First-principles data

HfSnS3 (Cmc21) by r2SCAN+rVV10 -> average effective mass of the heavier carrier 0.83 m0
tetragonal LiPZn (P4/nmm, #129) by DFT-r2SCAN -> average effective mass of the heavier carrier 0.49 m0
1T-HfS2 (P-3m1) by r2SCAN+rVV10 -> average effective mass of the heavier carrier 0.79 m0
Ba2ScSbO6 (Fm-3m) by DFT-r2SCAN -> average effective mass of the heavier carrier 2.01 m0, electron–hole mass asymmetry (larger mean mass divided by smaller) 3.37